CaLa11 [P6/mmm, no. 191] by DFT (r2SCAN) -> shear modulus G 15.0 GPa, Young's modulus E 37.3 GPa, negative ratio of transverse to axial strain 0.24, density 5.74 g cm⁻³, hydrostatic bulk modulus 23.9 GPa, A^U 0.18
ordered Mg0.75Hg0.25Br2 [R-3m, no. 166] by r2SCAN+rVV10 shifted to the HSE06 gap -> n⊥c (λ = 589 nm) 2.00, index of refraction along c at a wavelength of 589 nm 1.95
AuZn4Zr [P6/mmm, no. 191] by DFT (r2SCAN) -> plasma energy ħω_p 5.41 eV, r.m.s. Fermi speed 6.85 ×10⁵ m/s, product of resistivity and mean free path 12.1 ×10⁻¹⁶ Ω m², lowest plasma frequency ωp 4.80 eV, ωp,max 6.46 eV, resistivity scaling figure of merit ρλ for the best axis 8.91 ×10⁻¹⁶ Ω m²
D03 Fe3Ga by DFT (r2SCAN) -> volume-normalised absorption cross-section of a small spherical particle in water over 400–700 nm 17 μm²/μm³, volume-normalised absorption cross-section of a small spherical particle in water over 700–1350 nm 6.3 μm²/μm³